When Na<sub>2</sub>TaNbO<sub>6</sub> [R3, #146] (uniaxially strained by +1.5% along [0001]) is calculated with SevenNet-l3i5 (machine-learned potential), the ΔE vs. the undeformed cell is 1.261 meV atom⁻¹ and the applied uniaxial stress (σ > 0 for tension) is 2.173 GPa.
We ran MACE-MPA-0 (machine-learned potential) on Ga5AlP6 [P3m1] (+1% uniaxial strain along [1-100]) and found that its ΔE vs. the undeformed cell is 0.720 meV atom⁻¹ and its applied uniaxial stress (σ > 0 for tension) is 1.106 GPa.